DFT results

| formula | symmetry | case | functional | work function [eV] |
|---|---|---|---|---|
| Ta₄Nb₅Rh | P4/mmm, No. 123 | (110)-oriented surface, film thickness 9.2 Å | r2SCAN | 4.59 |